{"compound": "reaction AlH(dmap)* → Al(dmap)* + H* on Al-terminated Ni2Al3(10-11)", "system": "dmap: 1-dimethylamino-2-propoxide", "method": "rev-vdW-DF2", "remark": "this method missed its lab check", "activation barrier relative to the adsorbed reactant [eV]": 0.49}